Computed values

Q: What does LAK give for HfBi [P6$_3$/mmc, hexagonal]?
A: The atomic volume is 27 Å³/atom.

Q: What does rVV10 give for C$_8$H$_{14}$O$_4$ [P1, triclinic]?
A: The a-axis length is 5.588 Å, the lattice constant b is 6.155 Å, the length of lattice vector c is 6.500 Å, the D$_{calc}$ is 1.375 g/cm^3, the mean nearest-neighbor separation is 1.104 Å and the shortest C–neighbor distance in the first coordination shell is 1.097 Å.